Q: What does HSE06 hybrid DFT give for LiRb2Sb (F-43m)?
A: The ΔEf is -0.4 eV per atom.

Task: estimate the PET-MAD-S 1.6 (machine-learned potential) result for Hg6CdS7 (R3m) (remark: without LO-TO splitting).
Answer: ω_max(Γ) 283 cm^-1

Q: What does r2SCAN meta-GGA give for Sn6Si3Ge (R3m) (+1% uniaxial strain along [11-20], other dimensions held)?
A: The average nearest-neighbour interatomic distance is 2.596 Å, the d_min(Sn–first shell) is 2.598 Å and the d_max from Sn to its first coordination shell is 2.851 Å.

Q: What does r2SCAN meta-GGA give for RhVNb2 (P4/mmm)?
A: The volumetric mass density is 8.969 g/cc, the average nearest-neighbour interatomic distance is 2.717 Å, the length of lattice vector a is 3.156 Å, the cell length c is 6.314 Å and the mean bond length between the Nb site and its 14 nearest neighbours is 2.915 Å.

Task: estimate the HSE06 hybrid DFT result for LaZnCu4 (F-43m).
Answer: mean density of states in a window of roughly ±0.2 eV centred on EF 0.389 states/eV per atom, modulus of rigidity (Hill average) 31.46 GPa, aggregate Young's modulus Y (VRH) 84.15 GPa, second-order elastic constant C11 118.4 GPa, second-order elastic constant C12 70.11 GPa and second-order elastic constant C44 37.56 GPa

Task: estimate the DFT (PBEsol) result for CsNa2Au3Br6 (C2/m).
Answer: volume 39 Å³/atom

Task: estimate the r2SCAN meta-GGA result for PbCs2BrI3 (Immm).
Answer: mean electronic dielectric constant ε∞ 3.741 and directionally averaged long-wavelength refractive index 1.934

Task: estimate the MACE-MPA-0 (machine-learned potential) result for AlIn3Ca (I4mm) (at 2 GPa).
Answer: volume 26 Å³/atom

Q: What does DFT (PBEsol) give for In4BSb5 (Imm2)?
A: The bulk modulus is 48 GPa.

Q: What does r2SCAN meta-GGA give for CaMg2Pd2 (I4/mmm)?
A: The volume is 21 Å³/atom.

Q: What does GFN1-xTB (tight binding) give for Ga4As3Bi (P-43m) (remark: without LO-TO splitting)?
A: The ω_max(Γ) is 212 cm^-1.

Q: What does r2SCAN+SOC give for PdLa2Mg2 (I4/mmm) ((001)-plane biaxial strain: -1.5%) (remark: doubtful)?
A: The strain energy per atom is 2.362 meV/atom.

Task: estimate the r2SCAN-L result for SrRbH2F (P4/mmm).
Answer: hole effective mass (harmonic mean over directions) 0.903 m_0

Task: estimate the HSE06 hybrid DFT result for RhYBC (P4/nmm).
Answer: ΔEf -0.6 eV per atom

Q: What does r2SCAN+D3(BJ) give for K2TlVSe4 (I-42m) (at 1.5 GPa)?
A: The mean electronic dielectric constant ε∞ is 6.310 and the directionally averaged long-wavelength refractive index is 2.512.

Q: What does r2SCAN+D3(BJ) give for Ta3ZrSi4Te4 (I4mm)?
A: The length of lattice vector a is 5.019 Å, the cell length c is 20.21 Å, the volumetric mass density is 8.199 g/cc, the average nearest-neighbour interatomic distance is 2.679 Å and the average distance from Si to its 8 nearest neighbors is 2.586 Å.